Simulation summary

Calculations on tetragonal barium iron rhodium arsenide (BaFeRhAs$_{2}$) (I$\bar{4}$m2) with r²SCAN+rVV10 yield a density of states N(E) averaged over approximately E$_{F}$ ± 0.2 eV of 0.460 states/eV per atom.